crystal	space group	case	method	calculated energy band gap [eV]
C2H2N2O	Pnma	at 4 GPa	HSE06+D3	5.13